Calculated properties

transition-state theory on PBEsol with r2SCAN+rVV10's prefactor run on individual S atom on the (100) surface of Al (remark: the same calculation in r2SCAN+rVV10 missed its lab check on barriers) finished: hopping rate per path in the easiest direction at 25 °C = 5.4e+08 s⁻¹, hopping rate per path in the easiest direction at 100 °C = 3.2e+09 s⁻¹, hopping rate per path in the easiest direction at 250 °C = 2.5e+10 s⁻¹, hopping rate per path in the easiest direction at 400 °C = 7.6e+10 s⁻¹
PBEsol ΔSCF on r2SCAN geometries run on monoclinic Ga2O3, N-Li pair (N_O–Li_i), charge 0, on the O site with 4 Ga at 1.87 to 2.07 Å, atom: Li with 4 O at 1.77 to 2.13 Å and 2 Ga at 2.30 to 2.34 Å, part of the defect (remark: such values missed their lab check, which had only other elements) finished: Li 1s core-level shift with respect to Li_Ga in the -2 charge state = 1.45 eV